Calculated properties

Crystal, Symmetry, Method, Result
Mn3Rh5B2, P4/mbm, r2SCAN, average Bader charge of Mn 0.89 e; average Bader charge of Rh -0.56 e; average Bader charge of B 0.07 e
NiNaRbP2, "Cmcm, No. 63", r2SCAN, average Bader charge of Rb 0.75 e; average Bader charge of Na 0.83 e; average Bader charge of Ni 0.01 e; average Bader charge of P -0.80 e
Ga2Rh3Fe, "P4/mmm, No. 123", r2SCAN, average Bader charge of Fe 0.72 e; average Bader charge of Rh -0.67 e; average Bader charge of Ga 0.65 e
SrMgAgSi2, I-4m2, r2SCAN, average Bader charge of Sr 1.38 e; average Bader charge of Mg 1.55 e; average Bader charge of Ag -0.59 e; average Bader charge of Si -1.17 e
PtLaSi, "P-6m2, No. 187", r2SCAN, average Bader charge of La 1.65 e; average Bader charge of Pt -1.73 e; average Bader charge of Si 0.08 e
BiAuCaSr, "F-43m, No. 216", r2SCAN+rVV10, average Bader charge of Sr 1.37 e; average Bader charge of Ca 1.41 e; average Bader charge of Au -1.22 e; average Bader charge of Bi -1.55 e
La6MgZn, I4/mmm, r2SCAN, average Bader charge of La 0.31 e; average Bader charge of Mg -0.51 e; average Bader charge of Zn -1.37 e
TlH2I3, C2/c, r2SCAN+rVV10, average Bader charge of Tl 0.66 e; average Bader charge of H 0.06 e; average Bader charge of I -0.26 e
AgSc6Te2, "Pnma, No. 62", r2SCAN, average Bader charge of Sc 0.99 e; average Bader charge of Ag -2.58 e; average Bader charge of Te -1.68 e
InSr2Se4, "P-1, No. 2", r2SCAN+rVV10, average Bader charge of Sr 1.53 e; average Bader charge of In 1.11 e; average Bader charge of Se -1.04 e
Ga3RuScY2Ge2, "Amm2, No. 38", r2SCAN, average Bader charge of Y 1.63 e; average Bader charge of Sc 1.54 e; average Bader charge of Ru -1.33 e; average Bader charge of Ga -0.11 e; average Bader charge of Ge -1.56 e
Ba4SiSb4, "P42/nmc, No. 137", r2SCAN+rVV10, average Bader charge of Ba 1.31 e; average Bader charge of Si -0.03 e; average Bader charge of Sb -1.30 e
IrNi3, "C2/m, No. 12", r2SCAN, average Bader charge of Ni 0.15 e; average Bader charge of Ir -0.46 e
Li2ScPaSe4, P2/m, r2SCAN, average Bader charge of Li 0.91 e; average Bader charge of Sc 1.72 e; average Bader charge of Pa 1.90 e; average Bader charge of Se -1.36 e
L21 AlPd2Sc, -, r2SCAN, average Bader charge of Sc 1.64 e; average Bader charge of Pd -1.44 e; average Bader charge of Al 1.24 e
Ga2InTlI4, "P2/m, No. 10", r2SCAN+rVV10, average Bader charge of Tl 0.57 e; average Bader charge of In 0.62 e; average Bader charge of Ga 0.56 e; average Bader charge of I -0.58 e